DD-RSH-CAM run on rhombohedral Pb2ZrTiO6 (R3m), Fe at the Zr position (FeZr) (remark: this method missed its lab check) finished: q_max (stable charge states) = 2 e
DD-RSH-CAM run on cubic ordered AlSb0.125As0.875 (F-43m), Re at the Al position (ReAl), ordered alloy, 16e Wyckoff site, mixed As3Sb1 coordination shell, average bond length 2.49 Å (remark: a charge may not be stable) finished: q_max (stable charge states) = 2 e, lower end of the stable charge-state range = -1 e
DD-RSH-CAM run on cubic ordered Ga0.875Al0.125As (F-43m), Na at the Ga position (NaGa), ordered alloy, 24g site, 4 As neighbours at a mean 2.46 Å (remark: a lower state may be missing; a further charge may be stable) finished: q_max (stable charge states) = 0.00 e, lower end of the stable charge-state range = -2 e
DD-RSH-CAM run on alpha-TeO2 (P4_12_12), Se at the O position (SeO) (remark: a further charge may be stable) finished: q_max (stable charge states) = 4 e, lower end of the stable charge-state range = -2 e
r2SCAN with HSE06 band edges run on InAl3P4 (P-43m), interstitial Cr, an ordered alloy (remark: a lower state may be missing; a further charge may be stable) finished: q_max (stable charge states) = 2 e, lower end of the stable charge-state range = 0.00 e
HSE run on ceria (CeO2), K at an interstitial site (K(i)) (remark: a lower state may be missing; a further charge may be stable; this method missed its lab check) finished: q_max (stable charge states) = 1 e, lower end of the stable charge-state range = 0.00 e
DD-RSH-CAM run on ferroelectric LiNbO3 (R3c), Ir on Nb's site (remark: a charge may not be stable) finished: q_max (stable charge states) = 3 e, lower end of the stable charge-state range = -3 e
HSE run on tetragonal ordered Mg0.5Zn0.5Se (P-4m2), As at the Mg position (AsMg), chemically ordered alloy finished: q_max (stable charge states) = 2 e, lower end of the stable charge-state range = -1 e
HSE run on inverse spinel Zn2SnO4 (P4_122), In at the Sn position (InSn) (remark: a further charge may be stable; not checked against measurements) finished: q_max (stable charge states) = 1 e, lower end of the stable charge-state range = -1 e
HSE run on rhombohedral Bi2Se3 (R-3m), Pd at the Bi position (PdBi) (remark: this method missed its lab check) finished: q_max (stable charge states) = 1 e, lower end of the stable charge-state range = -1 e
r2SCAN with HSE06 band edges run on luzonite-type Ga0.75Al0.25As, Cr at an interstitial site (Cr(i)), chemically ordered alloy (remark: a lower state may be missing; a further charge may be stable) finished: q_max (stable charge states) = 1 e, lower end of the stable charge-state range = 0.00 e
r2SCAN+rVV10 with HSE06 band edges run on orthorhombic Sb2Se3, N at the Se position (NSe), 4c Wyckoff site, 3 Sb neighbors, mean distance 2.87 Å (remark: a charge may not be stable; a further charge may be stable; this method missed its lab check) finished: q_max (stable charge states) = 4 e